Computed values

Within r2SCAN on r2SCAN+rVV10 geometries, a surface Ta atom (bonded to 10 Ta, and to 2 F of the adsorbate; 0.3 Å above the adsorbate-free surface's top heavy atom; one of 2 alike) beside reacted MoF6 (split into F4Mo (on Ta) and 2 × F (on Ta)) on adsorbate-free Ta(110) (θ = 0.81 nm⁻²) (remark: other products may be lower) is found to have a Bader atomic charge q(Ta) in the electronic ground state of 0.56 e and a Bader charge on Ta in the core-hole state, including the charge of the hole of -0.14 e.